Computed values

At the DFT (PBEsol) level, TiMoSi₄(110) surface in No. 22 (4.1 Å film) shows an average DOS within approximately ±0.2 eV of the Fermi level of 0.487 states/eV per atom.

At the DFT (r2SCAN) level, LiSn2As2 in R-3m shows an average DOS within approximately ±0.2 eV of the Fermi level of 0.289 states/eV per atom.

According to DFT (PBE), TiCuAl₄(100) surface in No. 129 (6.0 Å film) has an average DOS within approximately ±0.2 eV of the Fermi level of 0.800 states/eV per atom.

At the DFT (PBEsol) level, the (101) surface of RhPb2 in I4/mcm (6.6 Å film) shows an average DOS within approximately ±0.2 eV of the Fermi level of 0.553 states/eV per atom.

At the DFT (PBEsol) level, La₂PtAuAl₆(010) surface in No. 8 (8.7 Å film) shows an average DOS within approximately ±0.2 eV of the Fermi level of 0.657 states/eV per atom.

According to DFT (PBE), B2 NiAl has an average DOS within approximately ±0.2 eV of the Fermi level of 0.423 states/eV per atom.

According to DFT (PBE), Mn(110) surface in No. 225 (5.0 Å film) (remark: doubtful) has an average DOS within approximately ±0.2 eV of the Fermi level of 2.087 states/eV per atom.

According to rSCAN, a slab model of the (111) surface of Mg₂Ge (about 11 Å thick, with Sn for the outermost Mg) has an average DOS within approximately ±0.2 eV of the Fermi level of 0.144 states/eV per atom.

According to DFT (LDA), a two-dimensional crystal of HfNbS₄ in No. 10 (2 layers) (remark: doubtful) has an average DOS within approximately ±0.2 eV of the Fermi level of 0.408 states/eV per atom.

According to DFT (PBEsol), Ge₂SiC(100) surface in No. 31 (4.6 Å film) has an average DOS within approximately ±0.2 eV of the Fermi level of 0.436 states/eV per atom.

At the AM05 level, the (10-10) surface of TaN in P63/mmc (7.7 Å film) shows an average DOS within approximately ±0.2 eV of the Fermi level of 0.394 states/eV per atom.

At the DFT (LDA) level, a two-dimensional crystal of TaSnS₂Se₂ in No. 10 (2 layers) shows an average DOS within approximately ±0.2 eV of the Fermi level of 0.389 states/eV per atom.

At the DFT (LDA) level, alpha-Co(0001) surface (18.1 Å film) shows an average DOS within approximately ±0.2 eV of the Fermi level of 0.939 states/eV per atom, a spin polarisation near the Fermi level of -62.88 % and a max. atomic spin moment ms of 1.668 μB.

According to DFT (PBEsol), a two-dimensional crystal of TaMoSe₄ in No. 8 (2 layers) has an average DOS within approximately ±0.2 eV of the Fermi level of 0.585 states/eV per atom.

At the DFT (PBE) level, CoNiCuSn(010) surface in No. 11 (4.3 Å film) shows an average DOS within approximately ±0.2 eV of the Fermi level of 1.001 states/eV per atom, a spin polarisation near the Fermi level of -38.95 % and a max. atomic spin moment ms of 1.626 μB.

According to revPBE+D3, a slab model of the (112̄0) surface of AgAl (about 9 Å thick) (remark: doubtful) has an average DOS within approximately ±0.2 eV of the Fermi level of 0.436 states/eV per atom.

At the DFT (r2SCAN) level, PdSn₄(110) surface in No. 68 (8.6 Å film) (remark: doubtful) shows an average DOS within approximately ±0.2 eV of the Fermi level of 0.370 states/eV per atom.

At the rSCAN level, a slab model of the (110) surface of WGeSi (about 9 Å thick, with Sn for the outermost Ge) shows an average DOS within approximately ±0.2 eV of the Fermi level of 0.656 states/eV per atom.

According to DFT (PBEsol), NiFe(101̄1) surface in No. 166 (8.5 Å film) has an average DOS within approximately ±0.2 eV of the Fermi level of 1.030 states/eV per atom, a spin polarisation near the Fermi level of -59.06 % and a max. atomic spin moment ms of 2.766 μB.

At the DFT (PBE) level, AgCuAl₂(112̄0) surface in No. 160 (4.3 Å film) shows an average DOS within approximately ±0.2 eV of the Fermi level of 0.402 states/eV per atom.

According to DFT (PBEsol), the (001) surface of MnS2 in Fd-3m (4.7 Å film) has an average DOS within approximately ±0.2 eV of the Fermi level of 0.527 states/eV per atom, a spin polarisation near the Fermi level of -5.54 % and a max. atomic spin moment ms of 1.464 μB.

At the DFT (PBE) level, the (110) surface of B2 PtAl in Pm-3m (13.0 Å film) shows an average DOS within approximately ±0.2 eV of the Fermi level of 0.354 states/eV per atom.

According to DFT (PBE), pyrite-type SiP₂(001) surface in No. 205 (11.4 Å film) has an average DOS within approximately ±0.2 eV of the Fermi level of 0.095 states/eV per atom.

According to DFT (PBE), Mn₂ZnAl(110) surface in No. 123 (7.7 Å film) has an average DOS within approximately ±0.2 eV of the Fermi level of 0.865 states/eV per atom, a spin polarisation near the Fermi level of -35.67 % and a max. atomic spin moment ms of 3.246 μB.